Calculated properties

| crystal | space group | system | method | density of states within about 0.4 eV of the Fermi level [states/eV per atom] |
|---|---|---|---|---|
| Al2Pd7Sr3 | No. 12 | neutral antisite aluminum on the strontium sublattice (AlSr) (16-fold site), 36-atom cell | r2SCAN meta-GGA | 0.374 |